According to GGA-PBEsol, orthorhombic In2GeS [Pmn2_1, #31] has an E_f of -0.2 eV atom⁻¹.

According to r²SCAN-L, Au2CdGeS4 [Pmn21] (remark: doubtful: it includes the strain energy of another functional's geometry) has an E_f of -0.3 eV atom⁻¹.

According to r²SCAN+D3(BJ), rhombohedral Ga3AlN2As2 [R3m, #160] (remark: doubtful: it includes the strain energy of another functional's geometry) has an E_f of -0.3 eV atom⁻¹.

According to SCAN+rVV10, hexagonal LaSH [P-6m2, #187] has an E_f of -1.9 eV atom⁻¹.

At the HSE06+D3(BJ) level, monoclinic SnWS4 [Cm, #8] (remark: doubtful: it includes the strain energy of another functional's geometry) shows an E_f of -0.4 eV atom⁻¹.

According to PET-MAD-S 1.6 (machine-learned potential), triclinic In3TeSeS2 [P-1, #2] (P-1 chemical order, 80% hetero-pairs) has an E_f of -0.6 eV atom⁻¹.

At the optB88-vdW level, tetragonal SnCuPd2 [P4/mmm, #123] shows an E_f of -0.3 eV atom⁻¹.

According to optPBE-vdW, orthorhombic ScSCl [Pmmn, #59] has an E_f of -2.2 eV atom⁻¹.

At the r²SCAN+rVV10 level, Th2NAsO [P1] shows an E_f of -2.6 eV atom⁻¹.

According to r²SCAN, TiZr3Co4 [Pmmm] has an E_f of -0.2 eV atom⁻¹.

According to HSE, SrZn4Sb4 [I4/m] has an E_f of -0.1 eV atom⁻¹.

According to GGA-PBEsol, orthorhombic Cu5PS4Cl2 [Amm2, #38] has an E_f of -0.3 eV atom⁻¹.